Computed values

With r²SCAN+U+rVV10, we obtain for MoLi2Cl6 [R-3] an in-plane electron effective mass m*_ab of 2.2 m0 and a c-axis electron effective mass of 2.0 m0.

Calculations on LiGeF3 [R-3] with r²SCAN+rVV10 yield an in-plane electron effective mass m*_ab of 0.80 m0.

Calculations on KCs2BP2 [C2/m] with r²SCAN+rVV10 yield a conduction-band effective mass 7° off the bc-plane normal of 0.67 m0, an effective mass of electrons along the crystallographic b axis of 0.77 m0 and an electron effective mass along a direction 7° from [001] of 3.4 m0.

Calculations on FrSnP [P63mc] with r²SCAN+rVV10 yield an in-plane electron effective mass m*_ab of 0.21 m0 and a c-axis electron effective mass of 0.14 m0.

Calculations on TlI3 [R-3m] with r²SCAN+rVV10 yield an in-plane electron effective mass m*_ab of 0.97 m0 and a c-axis electron effective mass of 0.15 m0.

With r2SCAN, we obtain for Pb3PoO4Br2 [Amm2] a m_e*[100] of 0.30 m0, an effective mass of electrons along the crystallographic b axis of 0.31 m0 and a c-axis electron effective mass of 0.92 m0.

Calculations on Bi7Ru3O18 [Cm] with r2SCAN yield an effective mass of electrons along the crystallographic b axis of 0.76 m0 and a c-axis electron effective mass of 2.7 m0.

Calculations on Cr5InS8 [P1] with r2SCAN yield an electron effective mass m_e* at 7° from a of 0.35 m0, an electron effective mass at 12° from the normal to the ac plane of 3.2 m0 and an electron effective mass along a direction 14° from [001] of 8.9 m0.